{"formula": "orthorhombic RhCuAg2", "sg": "Cmmm", "xc": "revTPSS", "remark": "doubtful: it includes the strain energy of another functional's geometry", "ΔE_mix vs. Cmmm RhCu3 and Cmmm RhAg3 [meV per atom]": 73.97}